With rev-vdW-DF2//r2SCAN+rVV10, we obtain for the reaction Zn(CH3)2(g) → ZnCH3* + CH3* (dissociative adsorption; ZnCH3 goes to the As atom and CH3 to the Ga atom) at a threefold atom at the trench's edge and the dimer atom that it bears (bare Ga and bare As) on clean GaAs(001)-β2(2×4) (2.55 nm² cell) (remark: not checked against measurements) a precursor-state adsorption energy before reaction (negative = bound) of -0.36 eV and a product energy referenced to the separated reactants of -1.08 eV.
Calculations on the etch step (*O)3SiF + HF(g) → (*O)2SiF2 + *OH (HF breaking the Si-O back bond, with a neighbouring group of the surface as the proton's relay) on amorphous SiO2 with a free OH density of 1.4 nm⁻² (at the Si that starts bonded to F at 1.58, O at 1.62, O at 1.64 and O at 1.66 Å, whose 1.62 Å bond breaks, 1.45 nm² cell) with r2SCAN+rVV10 (remark: not checked against measurements; one patch of a glass that a learned potential made; one site of one small amorphous model; the surface is metastable, as it has a lower form) yield an adsorption energy of the pre-reaction complex (negative if exothermic) of -0.45 eV and a relative energy of the product (separated reactants = 0) of -1.28 eV.
Calculations on the reaction Si3H8(g) → SiH(SiH3)2* + H* (dissociative adsorption) at the two atoms of the upper terrace's last dimer (bare Si and bare Si) on otherwise H-saturated Si(001)(2×1) containing rebonded SB steps (4.73 nm² cell) with HSE06-D3(BJ)//r2SCAN+rVV10 with a CCSD(T) cluster correction (remark: not checked against measurements) yield a precursor-state adsorption energy before reaction (negative = bound) of -0.47 eV and a product energy referenced to the separated reactants of -2.54 eV.
Calculations on the ligand transfer F* + AlCl(CH3)2 → Cl* + AlF(CH3)2, which hands Cl to a top Al atom (originally bonded to 3 O and 3 F; already with 1 Cl in place of as many F) on fluorinated α-Al2O3(0001), with 15.3 F per nm² (1.37 nm² cell) with HSE06-D3(BJ)//r2SCAN+rVV10 (remark: not checked against measurements) yield an adsorption energy of the unreacted molecule (negative = exothermic) of -0.51 eV and a ΔEr between separated reactants and separated products, surface in its lowest-lying structure found of 0.97 eV.
With r2SCAN+rVV10, we obtain for the reaction PH3(g) → PH2* + H* (dissociative adsorption) at the two atoms of one dimer (bare Si and bare Si) on clean Si(001)-2×1, with one P atom in the nearest like top site that isn't bonded to the site (2.36 nm² cell) (remark: not checked against measurements; the adsorbed state is at another site) a precursor-state adsorption energy before reaction (negative = bound) of -1.31 eV.
With rev-vdW-DF2//r2SCAN+rVV10, we obtain for the etch step *GaCl2 + *O + HCl(g) → *GaCl2-Cl + *O-H (HCl splitting its H-Cl bond; once the site has reacted with 2 HCl) on bare a-InGaZnO4 slab (1.16 nm² cell) (remark: not checked against measurements; one patch of a glass that a learned potential made) an adsorption energy of the unreacted molecule (negative = exothermic) of -0.73 eV.
Calculations on the reaction N-H* + MoO2Cl2 → N-MoO2Cl* + HCl (first ligand exchange) on aminated monoclinic HfO2(001), with 3.8 bridging NH2 and 3.8 bridging OH per nm² (1.06 nm² cell) with HSE06-D3(BJ)//r2SCAN+rVV10 (remark: not checked against measurements) yield a precursor-state adsorption energy before reaction (negative = bound) of -2.14 eV, a reaction energy from separated reactants to separated products of -0.05 eV, an energy of the separated products relative to the separated reactants, at the best site found of -0.72 eV, a reaction energy from separated reactants to adsorbed products, before desorption of -0.69 eV and a desorption energy of the gaseous product of 0.64 eV.
With ωB97M-V//r2SCAN+rVV10, we obtain for the reaction N-H* + SiMe3(NEt2) → N-SiMe3* + HNEt2 (first ligand exchange) on β-Si3N4(0001) surface with 6.0 NH2/nm² and 6.0 NH/nm² (1.50 nm² cell) (remark: not checked against measurements) a precursor-state adsorption energy before reaction (negative = bound) of -0.68 eV and a reaction energy from separated reactants to separated products of -0.44 eV.
Calculations on the etch step CF3I(g) → CF3 (on 1 O and 2 Sr) + I (on 2 Sr) (CF3I breaking its C-I bond) on pristine tetragonal SrTiO3(001) with SrO termination (1.21 nm² cell) with ωB97M-V//r2SCAN+rVV10 (remark: not checked against measurements) yield an adsorption energy of the unreacted molecule (negative = exothermic) of -0.80 eV and an energy of reaction, separated reactants to product of -3.76 eV.
With ωB97M-V//r2SCAN+rVV10, we obtain for the reaction SiH2Cl2(g) → SiHCl2* + H* (dissociative adsorption) at two neighbouring atoms of a step's edge (bare C and bare C) on 4H-SiC(0001) with bilayer-height steps and H termination away from the reaction site (2.62 nm² cell) (remark: not checked against measurements) a precursor-state adsorption energy before reaction (negative = bound) of -0.37 eV and a product energy referenced to the separated reactants of -4.15 eV.
Calculations on the reaction PH3(g) → PH2* + H* (dissociative adsorption; PH2 goes to the Si atom and H to the Ge atom) at the two atoms of one dimer (bare Si and bare Ge) on 2×1-reconstructed clean Si(001) (2.36 nm² cell) with r2SCAN+rVV10 (remark: not checked against measurements) yield a precursor-state adsorption energy before reaction (negative = bound) of -1.36 eV and a product energy referenced to the separated reactants of -1.95 eV.
With rev-vdW-DF2//r2SCAN+rVV10, we obtain for the reaction N2H4 → NHNH2* + H* (dissociative adsorption) on clean rhodium (111) surface (0.99 nm² cell) (remark: not checked against measurements; its electronic state is in doubt; r2SCAN+rVV10's magnetism here may be an artefact) a precursor-state adsorption energy before reaction (negative = bound) of -1.55 eV, a product energy referenced to the separated reactants of -1.47 eV and a reaction energy relative to the separated reactants, product at the best site found of -1.94 eV.
With ωB97M-V//r2SCAN+rVV10, we obtain for the reaction Ge-H* + InMe3 → Ge-InMe2* + CH4 (ligand exchange on a hydrogen-ended surface) on Ge(100)-2×1 with both atoms of every dimer capped by a single H (1.28 nm² cell) (remark: not checked against measurements) a precursor-state adsorption energy before reaction (negative = bound) of -0.60 eV, a reaction energy from separated reactants to separated products of -1.41 eV, a reaction energy from separated reactants to adsorbed products, before desorption of -1.57 eV and a desorption energy of the gaseous product of 0.16 eV.
With HSE06-D3(BJ)//r2SCAN+rVV10, we obtain for the reaction PH3(g) + H* → PH2* + H2(g) (exchange with a surface group; the two bonds swap partners) at a surface Si atom on H-covered Si0.75Ge0.25(001)-(2×1) under −1.0% epitaxial strain, commensurate with Si (2.36 nm² cell) (remark: not checked against measurements; one random arrangement of the alloy) a precursor-state adsorption energy before reaction (negative = bound) of -0.31 eV, a reaction energy from separated reactants to separated products of -0.36 eV, a reaction energy from separated reactants to adsorbed products, before desorption of -0.42 eV and a desorption energy of the gaseous product of 0.06 eV.
With RPBE//r2SCAN+rVV10, we obtain for the reaction AsH2C(CH3)3(g) → AsHC(CH3)3* + H* (dissociative adsorption; AsHC(CH3)3 goes to the In atom and H to the P atom) at the two atoms of one dimer (bare In and bare P) on clean mixed-dimer InP(001)-(2×4) surface (2.77 nm² cell) (remark: not checked against measurements) a precursor-state adsorption energy before reaction (negative = bound) of 0.05 eV and a product energy referenced to the separated reactants of -0.48 eV.
With RPBE//r2SCAN+rVV10, we obtain for the reaction NH3(g) + CH3* → NH2* + CH4(g) (exchange with a surface group; the molecule's H atom bonds to the surface group's C atom, and the rest of the molecule stays on the surface) at a surface Ga atom on otherwise clean (11-20)-oriented GaN surface (a neighbouring N bears H, 1.14 nm² cell) (remark: not checked against measurements) a precursor-state adsorption energy before reaction (negative = bound) of -1.03 eV and a reaction energy from separated reactants to separated products of 0.23 eV.
Calculations on the reaction C2H4(g) → C2H4* (addition to dangling bonds; one C atom bonds to the bare site) at a bare C atom on otherwise H-covered diamond(001)-2×1 (a neighbouring C bears H, 1.01 nm² cell) with r2SCAN+rVV10 (remark: not checked against measurements) yield a precursor-state adsorption energy before reaction (negative = bound) of -0.18 eV and a product energy referenced to the separated reactants of -1.14 eV.
With r2SCAN+rVV10, we obtain for the ligand transfer F* + AlCl(CH3)2 → CH3* + AlFCl(CH3), which hands CH3 to a top Ga atom (originally bonded to 3 F and 2 O) on fluorinated beta-Ga2O3(010), 11.6 F/nm² (1.37 nm² cell) (remark: not checked against measurements; the surface is metastable, as it has a lower form) an adsorption energy of the unreacted molecule (negative = exothermic) of -2.11 eV, a reaction energy from the separated reactants to the separated products of -0.96 eV, a reaction energy from the separated reactants to the adsorbed products, before desorption of -2.85 eV and a product desorption energy of 1.89 eV.